Simulation summary

1. SnIr18Ni8 [#71]: r²SCAN shear modulus 152 GPa, Young's modulus 394 GPa
2. RhNi2Si6 [#71]: r²SCAN shear modulus 68 GPa, Young's modulus 180 GPa
3. Ti4C3N [#139]: r²SCAN shear modulus 212 GPa, Young's modulus 506 GPa
4. Al18AsN17 [#42]: r²SCAN shear modulus 120 GPa, Young's modulus 299 GPa
5. ZrThSc3CN4 [#11]: r²SCAN shear modulus 113 GPa, Young's modulus 280 GPa
6. Al3Li3Sb4 [#111]: r²SCAN+rVV10 shear modulus 30 GPa, Young's modulus 73 GPa
7. cubic perovskite SrTaO3 [Pm-3m]: r²SCAN+rVV10 shear modulus 89 GPa, Young's modulus 234 GPa
8. Ti10C9N [#83]: r²SCAN shear modulus 204 GPa, Young's modulus 487 GPa
9. Au [#225]: r²SCAN+rVV10 shear modulus 22 GPa, Young's modulus 62 GPa [experiment: shear modulus = 28 GPa (hard), Young's modulus = 78.5 GPa (fcc, hard-drawn metal)]
10. Sn2O3 [#148]: r²SCAN+rVV10 shear modulus 24 GPa, Young's modulus 59 GPa
11. Nb4Mo10P7S14 [P321]: r²SCAN+rVV10 shear modulus 25 GPa, Young's modulus 67 GPa
12. NbP [#194]: r²SCAN shear modulus 69 GPa, Young's modulus 184 GPa